Computed values

Q: What does r²SCAN give for Sn2ZnAuSr2 [P-6m2]?
A: The Sr 4d projected DOS at the Fermi level (states/eV per Sr atom) is 0.40, the Au 5d projected DOS at the Fermi level (states/eV per Au atom) is 0.19, the Zn 3d projected DOS at the Fermi level (states/eV per Zn atom) is 0.010, the Sn 5s projected DOS at the Fermi level (states/eV per Sn atom) is 0.013 and the Sn 5p projected DOS at the Fermi level (states/eV per Sn atom) is 0.90.

Q: What does r²SCAN give for ZnCuCoMn [F-43m]?
A: The Mn 3d projected DOS at the Fermi level (states/eV per Mn atom) is 0.30, the Co 3d projected DOS at the Fermi level (states/eV per Co atom) is 0.24, the Cu 3d projected DOS at the Fermi level (states/eV per Cu atom) is 0.062 and the Zn 3d projected DOS at the Fermi level (states/eV per Zn atom) is 0.011.

Task: estimate the r²SCAN result for ZnRu3Ti4 [Pmmm].
Answer: Ti 3d projected DOS at the Fermi level (states/eV per Ti atom) 0.37, Ru 4d projected DOS at the Fermi level (states/eV per Ru atom) 0.13 and Zn 3d projected DOS at the Fermi level (states/eV per Zn atom) 0.012

Task: estimate the r2SCAN+rVV10 result for BiGaCoLa2 [P4/mmm].
Answer: Bi 6p projected DOS at the Fermi level (states/eV per Bi atom) 0.15

Task: estimate the r²SCAN result for La3CoGa3Sn2 [P-62m].
Answer: La 5d projected DOS at the Fermi level (states/eV per La atom) 0.53, La 4f projected DOS at the Fermi level (states/eV per La atom) 0.044, Co 3d projected DOS at the Fermi level (states/eV per Co atom) 0.57, Ga 4s projected DOS at the Fermi level (states/eV per Ga atom) 0.038, Ga 4p projected DOS at the Fermi level (states/eV per Ga atom) 0.19 and Sn 5s projected DOS at the Fermi level (states/eV per Sn atom) 0.011

Task: estimate the r2SCAN+rVV10 result for Y5Si2Bi2 [Cmce].
Answer: Y 4d projected DOS at the Fermi level (states/eV per Y atom) 0.93, Si 3p projected DOS at the Fermi level (states/eV per Si atom) 0.069, Bi 6s projected DOS at the Fermi level (states/eV per Bi atom) 0.007 and Bi 6p projected DOS at the Fermi level (states/eV per Bi atom) 0.067

Q: What does r²SCAN give for Ga6Ni5 [Immm]?
A: The Ni 3d projected DOS at the Fermi level (states/eV per Ni atom) is 0.51, the Ga 4s projected DOS at the Fermi level (states/eV per Ga atom) is 0.039 and the Ga 4p projected DOS at the Fermi level (states/eV per Ga atom) is 0.23.

Q: What does r²SCAN give for La2Mg4CuAg [Amm2]?
A: The La 5d projected DOS at the Fermi level (states/eV per La atom) is 1.25, the La 4f projected DOS at the Fermi level (states/eV per La atom) is 0.10, the Cu 3d projected DOS at the Fermi level (states/eV per Cu atom) is 0.048 and the Ag 4d projected DOS at the Fermi level (states/eV per Ag atom) is 0.028.

Task: estimate the r²SCAN result for Al6Ni5Fe [Cmmm].
Answer: Fe 3d projected DOS at the Fermi level (states/eV per Fe atom) 0.62, Ni 3d projected DOS at the Fermi level (states/eV per Ni atom) 0.38 and Al 3p projected DOS at the Fermi level (states/eV per Al atom) 0.20

Q: What does r²SCAN give for MnTaTi [Imma]?
A: The Ti 3d projected DOS at the Fermi level (states/eV per Ti atom) is 0.50, the Ta 5d projected DOS at the Fermi level (states/eV per Ta atom) is 0.45 and the Mn 3d projected DOS at the Fermi level (states/eV per Mn atom) is 0.44.

Task: estimate the r²SCAN result for MnVYSi2 [I-4m2].
Answer: Y 4d projected DOS at the Fermi level (states/eV per Y atom) 0.32, V 3d projected DOS at the Fermi level (states/eV per V atom) 1.30, Mn 3d projected DOS at the Fermi level (states/eV per Mn atom) 0.40 and Si 3p projected DOS at the Fermi level (states/eV per Si atom) 0.14

Task: estimate the r2SCAN+U result for Ni2MgSbO6 [R3].
Answer: Ni 3d projected DOS at the Fermi level (states/eV per Ni atom) 0.30, Sb 5s projected DOS at the Fermi level (states/eV per Sb atom) 0.001, Sb 5p projected DOS at the Fermi level (states/eV per Sb atom) 0.009 and O 2p projected DOS at the Fermi level (states/eV per O atom) 0.24